Computed values

Within HSE, a V_N–F complex near the Si3N4/polar GaN interface (1.4 Å deep in GaN, interface 1, Ga-face (0001) GaN/Si3N4) (remark: one site in one model; not checked against measurements) is found to have a F binding energy, EF at the valence band top of GaN, reference interstitial F 4.9 Å into GaN, positive when bound of 4.77 eV and an energy gained by moving F from an interstitial site 4.9 Å into GaN to the bound site, EF at the gap centre of GaN of 4.67 eV.